First-principles data

planar-constrained hexagonal h-Al₀.₆₇Sc₀.₃₃N with 16.7% of the cations replaced by Ga, in-plane cell vectors of the wurtzite phase's (0001) plane scaled by -1% biaxial strain, one special quasi-random Al₂₄Sc₁₆Ga₈N₄₈ cell by GGA-PBEsol (remark: not checked against measurements) => energy difference from the wurtzite film, E − E_film(wurtzite) 296.9 meV per formula unit